net deposition reaction TiI₄ (g) + 4⁄3 SiH₃N(CH₃)₂ (g) -> TiSi (s) + 1⁄3 SiI₄ (g) + 4⁄3 HN(CH₃)₂ (g) + 8⁄3 HI (g) by CCSD(T) with measured sublimation enthalpies and rev-vdW-DF2's formation energy of the solid -> ΔrH(298 K) 1.80 eV
the gas-phase reaction HF + Si(OH)(OSiH3)3 → H2O + SiF(OSiH3)3, second reactant: a molecular model of a lone silanol; surface modeled: silica by PBE0-D3(BJ)//ωB97X-D3(BJ) (remark: not checked against measurements) -> ΔH_rxn at 298 K -38.1 kJ/mol
aqueous Si(OSiH₃)(OH)₂-OSiH₃ + H₃PO₄ reaction (Si–O cleavage, SiO₂ cluster model), microsolvated by 3 extra waters, 1 mol/L etchant, associative route by ωB97M-V/SMD//B3LYP-D4 (remark: this method missed its lab check) -> G_rel of the reactant complex (RC) at 25 °C, with the infinitely separated reactants set to zero 21.8 kJ/mol, ΔG(INT1, adduct) at 25 °C relative to separated reactants 54.0 kJ/mol, ΔG of TS2 vs. separated reactants (H transfer, 25 °C) 69.4 kJ/mol, ΔG(IM2) relative to isolated reactants (adduct, T = 25 °C) 66.8 kJ/mol, product-complex free energy at 25 °C, referenced to the free reactants 27.0 kJ/mol
otherwise unpassivated In₀.₂₅Ga₀.₇₅N(101̄0) surface, reaction Mg(C5H5)2(g) + NH2* → NH(MgC5H5)* + C5H6(g) (exchange with a surface group; the two bonds swap partners) at a surface Ga atom, H* on an N next to the site, 1.39 nm² cell by HSE06-D3(BJ)//r²SCAN+rVV10 (remark: not checked against measurements; one random arrangement of the alloy) -> ΔE_rxn from the separated reactants to the separated products -0.50 eV, ΔE_rxn from the separated reactants to the adsorbed products, prior to desorption -1.65 eV, energy cost of desorbing the gaseous product from the surface 1.15 eV
gas-phase dissociation InBr3(py)⁺ → InBr2(py) + Br⁺, py: pyridine by ωB97M-V//ωB97X-D3(BJ) (remark: not checked against measurements) -> dissociation energy at 0 K 6.11 eV
amorphous phase of In-Ga-Zn-O with 2:1:1 cation stoichiometry, O atom (bonded to 2 In and 1 Zn; 3.39 Å from the defect) (the higher in coupling of 2 such) at an O vacancy (charge +2; the missing O was bonded to 4 In; nearest metals In at 2.1 Å, In at 2.2 Å, In at 2.6 Å, In at 2.9 Å and In at 3.5 Å) by r2SCAN (remark: such values missed their lab check; a learned potential made the glass) -> nuclear quadrupole coupling constant C_Q of ¹⁷O 5.63 MHz, quadrupolar asymmetry 0.41
Rh/InP(110) (single adatom, bare surface), allowing chemical reaction with the surface by HSE06+D3(BJ)//r²SCAN+rVV10 (remark: the same calculation in r2SCAN+rVV10 missed its lab check; it reacts with the surface, and a lower structure may well be missing) -> binding energy relative to the free atom (positive = bound) 3.83 eV
gaseous pentacarbonyliron (Fe(CO)5), C atom (bonded to O and Fe; the lower in binding energy of 2 such; one of 3 alike), one molecule in free space by r²SCAN+rVV10 -> length of the C–O bond 1.14 angstrom, length of the C–Fe bond 1.79 angstrom
CH₂* + O* → CH* + OH* on Mo(321) by harmonic transition-state theory on r²SCAN+rVV10//rev-vdW-DF2 (remark: the same calculation in rev-vdW-DF2 missed its lab check on barriers) -> log10 of the site-normalized forward rate constant in s⁻¹ at unit coverages, 200 °C 2.4, log10 of the site-normalized forward rate constant in s⁻¹ at unit coverages, 300 °C 4.2, log10 of the site-normalized forward rate constant in s⁻¹ at unit coverages, 400 °C 5.4, log10(k_rev/s⁻¹) at 300 °C, per site at unit coverages 5.5
hafnium (P6₃/mmc), migration of the H interstitial, along the slowest axis, only weakly anisotropic, without tunneling correction by PBEsol + harmonic transition-state theory on rescaled r²SCAN geometries and vibrations (remark: the same calculation in r2SCAN missed its lab check on activation energies) -> log10 diffusivity (m²/s, T = 100 °C) -12.8, log10 diffusivity (m²/s, T = 400 °C) -9.9, log10 diffusivity (m²/s, T = 800 °C) -8.6, activation energy for diffusion from the Arrhenius slope at 400 °C 0.48 eV, log₁₀[D₀/(m² s⁻¹)] at 400 °C -6.3
gas-phase dissociation AlH3(py) → AlH2(py) + H, py: pyridine by CCSD(T)//ωB97X-D3(BJ) (remark: not checked against measurements) -> BDE at 0 K 3.42 eV
single Cu adatom at a B step (with a triangular microfacet) of fcc Co(111) by RPBE -> shortest distance to an Co atom at the bottom of the step 2.46 angstrom, Bader partial charge at the base of the step -0.04 e, unsigned Hirshfeld atomic spin moment at the foot of the step 0.06 μB
bixbyite In2O3 (Ia-3), interstitial O, charge -1, spin 1/2, about C1 symmetry, nucleus: In with 7 O at 2.15 to 2.42 Å, 2.15 Å from the atom with the most spin by DD-PBE0 on HSE06 geometries (remark: this charge is never the stable one) -> ¹¹⁵In nuclear quadrupole coupling constant 152 MHz, Voronoi spin population of the atom -0.007 electrons
gaseous ReBr2, name: rhenium dibromide by PBE0-D3(BJ)//ωB97X-D3(BJ) (remark: not checked against measurements) -> vertical ionisation energy (VIE) 8.97 eV, adiabatic ionization energy 8.62 eV, vertical electron affinity 2.09 eV, AEA 2.09 eV, anion VDE 2.12 eV
Al at the Σ11 (113)[11̄0] symmetric tilt grain boundary in fcc Cu, substitutional at Cu site, 3.14 solute atoms/nm² by r2SCAN -> min. Al-Cu interatomic distance, d_min 2.54 angstrom, Q_Bader of solute Al 1.61 e, increase in normal expansion over the pure, solute-free grain boundary 0.05 angstrom
amorphous In-Ga oxide (In:Ga = 1:1), O atom (bonded to 2 In and 2 Ga; 3.50 Å from the defect) at an O vacancy holding one H (charge +1; as H on metal; the missing O was bonded to 3 In and 1 Ga; nearest metals Ga at 1.8 Å, In at 2.3 Å, In at 2.4 Å, Ga at 3.2 Å and In at 3.3 Å) by LAK on r²SCAN geometries (remark: such values missed their lab check; a learned potential made the glass) -> nuclear quadrupole coupling constant C_Q of ¹⁷O 3.80 MHz
Si (Fd-3m), perfect screw dislocation, Burgers vector 1/2⟨110⟩, line along ⟨110⟩, core structure: shuffle set, in the middle of a six-membered ring, dipole array with cores 19 Å apart by HSE06 on r²SCAN geometries (remark: the same calculation in r2SCAN missed its lab check; the lowest core is split in two, so its energy depends on the cell) -> ΔE_core per unit dislocation length, referenced to the core configuration most stable in r2SCAN 0.254 eV/Å
[Ru(NH₃)₅(H₂O)]³⁺(aq) ⇌ [Ru(NH₃)₅(OH)]²⁺(aq) + H⁺(aq) by ωB97M-V/SMD//B3LYP-D4 with 12 explicit outer waters (remark: this method missed its lab check; the method's mean absolute error on like measurements is 1.6 log units) -> acid dissociation exponent at 25 °C 1.7, standard Gibbs free energy of reaction at 25 °C 9.5 kJ/mol
Si-doped polar orthorhombic HfO₂ (Pca2₁) with Si on 6.25% of cation sites, σ = 0, single SQS configuration, Hf₃₀Si₂O₆₄ by PBEsol -> mean static relative permittivity at constant strain 25.0, clamped static relative permittivity along a (long axis) 19.7, ε22^S (static) 28.1, εcc(0) at fixed strain, c being the polar axis 27.1
a shorted capacitor of wurtzite Al0.75Sc0.25N (0001) between N-ended TaN(111) electrodes, 8 cation planes thick, ordered alloy with zigzag chains of the rarer cation, rock-salt TaN strained to fit the film, abrupt single-domain model, at the interface that the polarization points toward by r²SCAN+rVV10 (remark: not checked against measurements; an electrode reconstructed) -> number of contacts per unit area between film Al and electrode N atoms 8.4 per nm², length of the shortest contact between aluminum in the film and nitrogen in the electrode 1.90 angstrom, average length of interfacial contacts between Al atoms of the film and N atoms of the electrode 1.91 angstrom, number of contacts per unit area between film Sc and electrode N atoms 2.8 per nm², length of the shortest contact between scandium in the film and nitrogen in the electrode 2.09 angstrom, average length of interfacial contacts between Sc atoms of the film and N atoms of the electrode 2.09 angstrom
tungsten disilicide (I4/mmm), Au diffusion by exchange with a vacancy, substitutional on the W site, paired with V_W by optB86b-vdW on r²SCAN geometries (remark: not checked against measurements; may not be converged with the cell's size) -> binding energy of the solute–vacancy pair (positive values mean binding) 0.42 eV
gas-phase reaction TaH2 → TaH + H by a collision-limit estimate on ωB97M-V//PBE0-D3(BJ) (remark: not checked against measurements; spin-orbit coupling is treated only roughly; a ground state's spin is unsure) -> log10 k∞ (s⁻¹), upper bound, 200 °C -17.3, log10 k∞ (s⁻¹), upper bound, 300 °C -11.6, log10 k∞ (s⁻¹), upper bound, 400 °C -7.6
reaction HF + Si(SiH₃)₂(OSiH₃)₂ → SiF(SiH₃)(OSiH₃)₂ + SiH₄ in aqueous solution, in pure water, 1 M undissociated molecules, continuum solvation only by ωB97M-V/C-PCM//B3LYP-D4 (remark: checked against only a few measurements) -> change in Gibbs energy on reaction at 25 °C -165.4 kJ/mol
wurtzite AlN (P63mc), interstitial Mo by HSE06 (remark: a lower state may be missing; a further charge may be stable; the guest may have taken a host atom's site; this method missed its lab check) -> highest stable charge state 4 e